Computed values

1. (111)-oriented polar orthorhombic Hf₀.₅Zr₀.₅O₂ (space group Pca2_1) between short-circuited (0001)-oriented ruthenium electrodes, 6 cation planes thick, ordered alloy, hcp Ru strained to fit the film, abrupt single-domain model, polarization counted from cubic fluorite, with Pt in place of the metal of the electrode's first plane at its top interface, polarized away from the top interface: LDA on r²SCAN+rVV10 geometries (remark: not checked against measurements) out-of-plane electric field in the film (negative if it opposes the polarization) -1.8 MV/cm
2. AlN (aluminum nitride), O dopant on a N site neighboring a Zn dopant on an Al site (O_N–Zn_Al), charge 0: r²SCAN Bader charge of Al (mean over 3 atoms 2.4 Å from the defect's centre) 2.43 e, Bader charge of N (mean over 3 atoms 2.5 Å from the defect's centre) -2.23 e, Bader charge of Al (mean over 2 atoms 3.3 Å from the defect's centre) 2.41 e, Bader charge of N (mean over 2 atoms 3.6 Å from the defect's centre) -2.41 e, Bader charge of Al (mean over 2 atoms 3.7 Å from the defect's centre) 2.41 e, Bader charge of N (mean over 2 atoms 3.9 Å from the defect's centre) -2.41 e